Formula; Space group; System; Functional; Remark; Result; experiment
Sc3Ni4Si4; Immm; -; DFT (r2SCAN); -; mean atomic volume 14.1 A^3/atom; -
AgHg2InTe4; I-42m; -; DFT (PBEsol); -; "shear modulus μ 14 GPa; elastic modulus (E) 39 GPa"; -
(131) MnCoB3 surface; Cmcm; -; DFT (r2SCAN); -; E_vac − E_F 5.01 eV; -
Ru3Ga; P4/mmm; -; DFT (r2SCAN); -; ΔE_f -0.04 eV/atom; -
ordered Cd0.5Zn0.5GeP2; I-4; interstitial Al; r²SCAN, against HSE06's band edges; -; "defect donor level below the conduction band edge 0.41 eV; acceptor level above the VBM 1.43 eV; deepest defect level measured from the nearest band edge 0.86 eV"; -
BeSnP2; I-42d; interstitial F; the study of a defect (r²SCAN, against HSE06's band edges); -; "ΔH_f of the defect at E_F = E_VBM + E_g/2 in its most favorable growth limit 2.94 eV; energy to form the interstitial from its elemental reservoir at a mid-gap Fermi level -1.82 eV"; -
Ag2HgGeTeS3; Cm; Ge on the Te site; the study of a defect in DD-RSH-CAM (with r²SCAN+rVV10's lattice and size correction); -; "DD-RSH-CAM acceptor ionisation energy of the defect, measured from the valence band edge 0.92 eV; DD-RSH-CAM energy separation between the deepest defect level and the nearer of the VBM and CBM 0.15 eV"; -
antiperovskite Ca3BiN; -; -; DFT (r2SCAN); -; net magnetization 0.00 μ_B/atom; -
InTa2Se4; Imm2; -; r²SCAN+rVV10; -; "elongation of the Wulff shape 1.08; Wulff shape flatness 3.68; largest {hkl} Wulff area fraction 64 %; ⟨γ⟩_Wulff 0.40 J/m2; formation energy at a particle size of 5 nm -0.722 eV/atom; particle sphericity from the Wulff construction 0.69"; -
Bi12NiIn3O28; P1; -; hybrid DFT (HSE06); -; calculated smallest direct band-gap energy E_g,dir 1.78 eV; -
Ba3Bi2MgO9; P-3m1; (01-12) surface; r²SCAN+rVV10; -; specific surface energy 1.09 J/m2; -
(011) α'-strontium orthosilicate surface; Pnma; -; DFT (r2SCAN); -; specific surface energy 0.94 J/m2; -
Cu2GaAlS4; I-4; -; hybrid DFT (HSE06); -; "calculated smallest direct band-gap energy E_g,dir 2.65 eV; calculated energy gap including spin-orbit interaction 2.65 eV"; -
Ga2AlN3; Imm2; -; a fit to the RPA's screening (on r²SCAN's bands); -; screening parameter μ 1.41 Å⁻¹; -
(101) tetragonal tungsten disilicide surface; I4/mmm; -; DFT (PBEsol); -; specific surface energy 2.43 J/m2; -
(001) scheelite-type thorium germanate surface; -; -; HSE06, as a correction to r²SCAN+rVV10; -; "ionisation energy calculated with HSE06 8.15 eV; EA (HSE06) 2.02 eV"; -
Cu2AuAsTe4; I-42m; (213) surface; r²SCAN+rVV10; -; specific surface energy 0.42 J/m2; -
beta-arsenic telluride; -; -; rev-vdW-DF2; -; "crystal density 6.26 g/cm^3; ΔE vs. competing phases -5 meV/atom"; As2Te3 (monoclinic, C2/m): density = 6.25 g/cm³
La2Ir2Si; C2/c; interstitial Al; DFT (r2SCAN); with one Ir atom pushed out of its site, with the framework broken; binding energy of a single interstitial Al atom -0.91 eV; -
GaTaO4; C2/m; (001) surface; the study of adsorption in HSE06 (starting from r²SCAN's structures); -; OH adsorption energy (HSE06) 2.08 eV; -
(001) Bi11CrF36 surface; C2; -; DFT (PBEsol); -; specific surface energy 0.23 J/m2; -
Bi3SeBr7; P3m1; -; r²SCAN+rVV10; -; "crystal density 5.64 g/cm^3; ΔE vs. competing phases 6 meV/atom; E_coh 2.64 eV/atom"; -
LiMgPdSn-type VFeCoAl; -; -; DFT (r2SCAN); -; "crystal density 6.80 g/cm^3; ΔE vs. competing phases 11 meV/atom; E_coh 4.75 eV/atom; density of states at the Fermi energy 0.35 per eV per atom"; -
NaCu23Ta8Se32; P-42m; -; r²SCANh; -; net magnetization 0.00 μ_B/atom; -